Computed values

K₃Cu₃P₂ (No. 166), hole transport | HSE06 + SOC | Seebeck coefficient at 300 K and a carrier concentration of 1e+18 cm⁻³ 661 μV/K | Seebeck coefficient at 300 K and a carrier concentration of 1e+19 cm⁻³ 463 μV/K | Seebeck coefficient at 300 K and a carrier concentration of 1e+20 cm⁻³ 270 μV/K | Seebeck coefficient at 300 K and a carrier concentration of 1e+21 cm⁻³ 108 μV/K
La₃IrGa₃Ge₂ (No. 189), 193Ir Mössbauer resonance | r²SCAN | Mössbauer quadrupole splitting of iridium 0.45 mm/s | EFG Vzz (Ir) 2.91 ×10²¹ V/m² | quadrupole asymmetry parameter for iridium 0.00